First-principles data

Nb3Ir4Ga intermetallic (space group No. 123) by DFT-r2SCAN => average atomic basin volume of niobium from Bader analysis 12.6 Å3, average atomic basin volume of iridium from Bader analysis 18.7 Å3, average atomic basin volume of gallium from Bader analysis 9.8 Å3
BiHgBr5 (space group C2/c) by r2SCAN+rVV10 => computed smallest direct gap 1.77 eV, computed band gap with SOC 1.30 eV
CrFePt14 intermetallic (space group No. 123) by DFT-r2SCAN => Cr 3d PDOS at E_F (states/eV/Cr atom) 1.54, Fe 3d PDOS at E_F (states/eV/Fe atom) 0.46, Pt 5d PDOS at E_F (states/eV/Pt atom) 1.14
Sr2Ca2Cu3GaO9 (space group No. 46) by DFT-r2SCAN => shear modulus of elasticity 64.3 GPa, Young's modulus 165 GPa, Poisson's ratio ν 0.28, crystal density 5.17 g/cm^3, bulk modulus under hydrostatic loading 124 GPa, universal anisotropy index A^U 0.27
RbNa6BiO6 (rubidium sodium bismuth oxide) (space group No. 166) by DFT-r2SCAN => conduction-band density-of-states effective mass 0.38 m_e, effective density of states in the conduction band at room temperature 5.9e+18 cm⁻³, energy separation to the next conduction band 3.18 eV, effective mass (holes) 8.3 m_e, DOS effective mass m*_DOS (holes) 7.1 m_e, N_V (300 K) 4.7e+20 cm⁻³
NdTeO3Br (space group No. 129) by r2SCAN+rVV10 => Bader partial charge averaged over Nd sites 2.20 e, Bader partial charge averaged over Te sites 2.30 e, Bader partial charge averaged over Br sites -0.63 e, Bader partial charge averaged over O sites -1.29 e
Ca2AlGe2 (calcium aluminum germanide) (space group No. 127) by DFT-r2SCAN => R(450 nm) 47 %, R(550 nm) 47 %, R(633 nm) 49 %, R(650 nm) 47 %
Ta2NbMn9 intermetallic (space group No. 1) by DFT-r2SCAN => Nb-site V_zz -3.98 ×10²¹ V/m², niobium electric field gradient (EFG) asymmetry parameter 0.45, Nb quadrupolar coupling constant C_Q (absolute value) 30.8 MHz, highest nuclear quadrupole resonance frequency of niobium 5.05 MHz